formula	symmetry	method	crystal density [g/cc]	formation energy with respect to competing phases [meV/atom]	cohesive energy [eV per atom]
Tl$_3$SbS$_3$	R3m, #160	r2SCAN	6.79	-8	2.96